First-principles data

r2SCAN meta-GGA predicts that SmHfF7 (P21) has a shear modulus of 31 GPa and a tensile modulus of 77 GPa. r2SCAN meta-GGA predicts that Lu3TlC (Pm-3m) has a formation energy per atom of -0.65 eV per atom. r2SCAN meta-GGA predicts that Ge2Te3 (P-31m) has a lowest formation energy of an A$_{B}$ + B$_{A}$ antisite defect pair of 0.78 eV. r2SCAN meta-GGA predicts that the (130) face of Cu3 Hf2 Ni4 (C2/m) (NM calculation) has an electron work function of 4.31 eV. r2SCAN+rVV10 gives In2 Mg5 Sr1 (Immm) a calculated density of 3.45 g cm⁻³, a ΔE vs. competing phases of 19 meV per atom, an energy of cohesion of 2.26 eV per atom and a density of states at the Fermi energy of 0.35 per eV per atom. GGA-PBEsol predicts that B2 Rh2 Sr1 (Fddd) has a magnetic moment per atom of 0.00 μB/atom. r2SCAN+U predicts that Al1 Fe1 Na2 O12 Si4 (C2) has a calculated density of 3.46 g cm⁻³ and a ΔE vs. competing phases of 1 meV per atom. DD-RSH-CAM, as a correction to r2SCAN gives the (0001) face of rhombohedral aluminum carbide (R$\bar{3}$m) an E$_{vac}$ − E$_{CBM}$ (DD-RSH-CAM) of 2.23 eV and an ionisation energy of the most stable surface (DD-RSH-CAM) of 4.55 eV.